Simulation summary

| Crystal | Symmetry | System | experiment | Theory | Remark | Result |
|---|---|---|---|---|---|---|
| CaMgPb | Pnma | - | - | DFT-r2SCAN | - | theoretical density 5.42 g/cm^3; energy of cohesion 2.78 eV/atom; total density of states (TDOS) at EF 0.04 per eV per atom |
| SrPtSn | No. 62 | - | - | DFT-r2SCAN | - | theoretical density 9.11 g/cm^3; energy above the convex hull of competing phases -36 meV atom⁻¹; energy of cohesion 4.51 eV/atom; total density of states (TDOS) at EF 0.39 per eV per atom |
| LiYSiSe4 | Pnma | - | - | r2SCAN+rVV10 | - | theoretical density 4.17 g/cm^3; energy above the convex hull of competing phases 36 meV atom⁻¹; energy of cohesion 4.39 eV/atom |
| TiMn2GaN | No. 123 | - | - | DFT-r2SCAN | - | volume 13 Å^3/atom |
| NaLaTc2O6 | No. 148 | - | - | r2SCAN+rVV10 | - | theoretical density 6.33 g/cm^3; energy above the convex hull of competing phases -35 meV atom⁻¹; energy of cohesion 5.92 eV/atom |
| γ-zirconium monohydride | No. 131 | - | - | DFT-r2SCAN | - | theoretical density 5.84 g/cm^3; energy above the convex hull of competing phases -11 meV atom⁻¹; energy of cohesion 4.50 eV/atom; total density of states (TDOS) at EF 0.43 per eV per atom |
| UFeNiSi2 | No. 129 | - | - | DFT-r2SCAN | - | total magnetic moment per atom 0.0 μ_B/atom |
| perovskite ErScO3 | - | - | - | DFT-PBE | - | volume 12 Å^3/atom |
| Sr2InRuO6 | No. 14 | - | - | DFT-PBE | - | volume 13 Å^3/atom |
| UTi2Ta2N5 | R-3m | - | - | DFT-r2SCAN | - | highest magnetic moment on any atom 1.73 μB; net magnetization 0.00 T; spin polarization ratio at the Fermi energy (absolute value) 0.0 %; FM stabilisation energy against the most favourable competing order -10 meV per magnetic atom |
| BaCaPb | No. 62 | - | - | DFT-r2SCAN | - | total magnetic moment per atom 0.0 μ_B/atom |
| Rb2PtAs2 | Cmcm | - | - | DFT-HSE06 | - | theoretical energy band gap 1.2 eV |
| LaPdSi | I41md | - | - | DFT-r2SCAN | - | total magnetic moment per atom 0.0 μ_B/atom |
| Li3Tc3Ir4Pd2 | No. 187 | - | - | DFT-r2SCAN | - | volume 14 Å^3/atom |
| PdI3Cl | No. 9 | - | - | r2SCAN+rVV10 | - | theoretical density 5.57 g/cm^3; energy of cohesion 2.27 eV/atom |
| LiF·H2O | No. 3 | - | - | r2SCAN+rVV10 | - | volume 8 Å^3/atom |
| Na2MnCl4 | No. 55 | - | - | r2SCAN+U | the magnetic order is undecided | highest magnetic moment on any atom 4.49 μB; net magnetization 0.00 T; FM stabilisation energy against the most favourable competing order 0.0 meV per magnetic atom |
| CdSc2S4 | Fd-3m | - | optical gap 2.3 eV (spinel, optical absorption) | HSEsol | - | theoretical smallest valence-to-conduction band separation at the same k-point 1.83 eV; theoretical density 3.61 g/cm^3; energy above the convex hull of competing phases -21 meV atom⁻¹ |
| Gd2SnSe4 | No. 43 | - | - | DFT-r2SCAN | - | ΔHf -1.6 eV/atom |
| La2NiCoO6 | No. 148 | double counting: fixed, kelvin: 600 | - | PBEsol+DMFT at 600 K with a fixed double counting, paramagnetic | - | largest screened local moment along one axis from paramagnetic DMFT 1.6 μB; max. local √⟨m_z²⟩ (DMFT) 1.73 μB |
| Sc2OsGa | No. 123 | - | - | DFT-r2SCAN | - | volume 18 Å^3/atom |
| antimony sesquioxide | No. 56 | - | - | an optimally tuned hybrid (PBE-based) | - | tuned short-range exact-exchange mixing parameter 23.0 %; spread of the Wannier function used for tuning 1.00 Å² |
| Rb2HfAs2 | No. 72 | - | - | DFT-PBE | - | volume 37 Å^3/atom |
| MgCdPt2O6 | No. 146 | - | - | DFT-r2SCAN | - | volume 12 Å^3/atom |